Calculated properties

S substituted for the threefold N of a dangling bond backed by two Al and one Ga, near the interface of SiO2 with the polar faces of Al0.25Ga0.75N, 1.0 Å into the Al0.25Ga0.75N from its (000-1) nitrogen-face interface with SiO2 (interface 2) by HISS (remark: one site in one model; not checked against measurements) => passivation reaction energy (negative if exothermic) exchanging atoms with orthorhombic S8 and N2 molecules (Fermi level at mid-gap of Al0.25Ga0.75N) -1.17 eV